Computed values

compound & space group & method & formation enthalpy [eV per atom] \\
\hline
Ac$_4$Ge$_3$ & I-43d & r²SCAN & -0.87 \\